According to r2SCAN meta-GGA, La4HfIr3O14 (R-3m) has a density of 8.63 g/cm3, a signed distance to the hull of all other phases (positive above) of 36 meV atom⁻¹, an atomization energy per atom of 6.38 eV atom⁻¹ and a total density of states (TDOS) at EF of 0.16 per eV per atom.
At the r2SCAN+rVV10 level, lanthanum sulfide chloride (R-3m) shows a density of 3.98 g/cm3, a signed distance to the hull of all other phases (positive above) of 92 meV atom⁻¹ and an atomization energy per atom of 5.47 eV atom⁻¹. Experiment gives LaSCl (orthorhombic, α-CeSI type, Pbca) a density of 4.16 g/cm³ (X-ray density, X-ray powder diffraction).